CdAu2SiS3Te [Cm] by PET-MAD-S 1.6 (machine-learned potential) → lowest optical phonon at the zone centre (negative if imaginary) 37.74 cm⁻¹
SrHe2TiF6 [Fm-3m], on the lattice of CaHe2TiF6 by r²SCAN+D3(BJ) → lowest optical phonon at the zone centre (negative if imaginary) -104.4 cm⁻¹, mean electronic relative permittivity 2.105, long-wavelength refractive index (mean over directions) 1.451, birefringence (extraordinary less ordinary index) 0.000
Rb2NaInBr4 (rubidium sodium indium bromide) [P2/m] by SevenNet-l3i5 (machine-learned potential) → shear modulus (Hill average) 5.81 GPa, Young's modulus (Hill average) 15.43 GPa, Poisson's ratio (Hill average) 0.328, longitudinal speed of sound in a polycrystal 2.577 km/s, transverse speed of sound in a polycrystal 1.304 km/s, elastic Debye temperature 129.3 K
AgSbSn [Amm2] by DFT-PBEsol → energy of formation 0.1 eV/atom
Ca3AlN (calcium aluminum nitride) [Pm-3m] by DFT-PBEsol → volume 23 Å³/atom
Zr3S4Te2 [P-3m1] by r²SCAN+rVV10 (remark: without LO-TO splitting) → top optical phonon 322 cm-1
ordered Cd0.75Hg0.25Se [Pm-3m] by DFT-PBEsol → volume 22 Å³/atom
SrPdF6 (strontium palladium fluoride) [Fm-3m] by hybrid DFT (HSE06) → energy of formation -2.4 eV/atom
intermetallic MoNi2Zn [P4/mmm] by DFT-PBEsol → density of states within about 0.2 eV of the Fermi level 0.725 states/eV per atom, mean Fermi velocity 3.536 10⁵ m/s, shear modulus (Hill average) 98.22 GPa, Young's modulus (Hill average) 255.0 GPa, elastic constant C11 365.0 GPa, elastic constant C12 111.0 GPa
Ta3WAs4 (tantalum tungsten arsenide) [C2] by hybrid DFT (HSE06) → energy of formation -0.5 eV/atom
AgAuAl2S4 (silver gold aluminum sulfide) [I-4] by N12 → mean electron mass 0.23 m_e
SnHfS2Se2 [P-3m1], biaxially strained by -1.5% in the (0001) plane by r²SCAN+D3(BJ) → energy relative to the unstrained cell 5.625 meV/atom, mean in-plane stress, positive in tension -2.500 GPa
Cd2GeSiAs4 [I-4], at p = 3 GPa by hybrid DFT (HSE06) → lowest optical phonon at the zone centre (negative if imaginary) 45.66 cm⁻¹
ordered Hf0.75Zr0.25Se2 [P2/m] by HSE12 → calculated smallest direct gap 0.915 eV
ZrCuZn2 [F-43m] by DFT-PBEsol → phonon-limited resistivity at 300 K 20 μΩ cm
intermetallic CuGaAl [F-43m] by TPSS → volume 16 Å³/atom
HfMo2O8 (hafnium molybdenum oxide) [P-3m1] by HSE06+D3 → calculated smallest direct gap 4.944 eV
TlAsF4 [C2] by WC (remark: doubtful) → hole mass (harmonic mean over directions) 4.797 m_e
intermetallic SrMg2Bi2 [I4/mmm], biaxially strained by -1% in the (001) plane by QSGW → calculated smallest direct gap 0.800 eV
Zn7MgS5Se3 [P3m1] by r²SCAN+rVV10 → hole mass (harmonic mean over directions) 0.445 m_e
Sc2ZrN3 (scandium zirconium nitride) [I4/mmm] by hybrid DFT (HSE06) (remark: without LO-TO splitting) → top optical phonon 590 cm-1
Cs2TlInTe2 (cesium thallium indium telluride) [Pm], m/n superlattice, m = 1, n = 1 by AK13 → mean electronic relative permittivity 5.216, long-wavelength refractive index (mean over directions) 2.284
Pt [Fm-3m], uniaxial strain ε = +1% along [001] by DFT (r2SCAN) → resistivity from phonons at 300 K (in the basal plane) 10.25 μΩ cm, resistivity from phonons at 300 K (along c) 10.10 μΩ cm, electron-phonon coupling constant λ 0.686, electrons' mean free path at 300 K 5.058 nm; vs measured: unstrained Pt (Fm-3m): resistivity 9.81 μΩ cm (273 K, bulk metal), resistivity 10.6 μΩ cm (bulk), electron–phonon coupling constant 0.6 (empirical, from tunnelling, Tc and specific heat)
Sr3PdAs4 (strontium palladium arsenide) [Immm], biaxially strained by -1.2% in the (001) plane by MACE-MPA-0 (machine-learned potential) (remark: without LO-TO splitting) → top optical phonon 212 cm-1
intermetallic ScTi2Zn6 [P6/mmm], with the lattice vectors of ScZr2Zn6 by AM05 → density of states within about 0.2 eV of the Fermi level 0.866 states/eV per atom
intermetallic Pd5Sn7 [I4mm], uniaxial strain ε = -4.5% along [100] by DFT-PBEsol → calculated band gap 0.0 eV
PbCdSeTe [P3m1], at p = 4.5 GPa by rVV10 (remark: without LO-TO splitting) → top optical phonon 177 cm-1
Hf4ZnGaC2 (hafnium zinc gallium carbide) [P-6m2] by SevenNet-0 (machine-learned potential) (remark: without LO-TO splitting) → top optical phonon 520 cm-1
Ba2Mg2Bi2O (barium magnesium bismuth oxide) [P6_3/mmc] by PET-OMat-S (machine-learned potential) → volume 31 Å³/atom
intermetallic Zr3Ga5 [Pmmm] by r²SCAN+SOC → volume 18 Å³/atom
tetragonal SiS2 [I-42d], biaxially strained by +1.6% in the (001) plane, cell otherwise fixed by mBJ → calculated smallest direct gap 4.264 eV
Sr3Sc2O6 (strontium scandium oxide) [I4/mmm] by hybrid DFT (HSE06) → energy of formation -3.2 eV/atom